Simulation summary

We ran SCAN on InGaCuO4 (space group R3m) (+2% uniaxial strain along [0001]) and found that its net moment is 0.15 μB/atom. When rhombohedral copper gallium oxide (space group R3m, no. 160) (+2.25% uniaxial strain along [11-20], other dimensions held) is calculated with PBEsol, the density of states within about 0.2 eV of the Fermi level is 0.353 states/eV per atom, the energy relative to the unstrained cell is 3.464 meV/atom and the uniaxial stress, positive in tension is 4.184 GPa.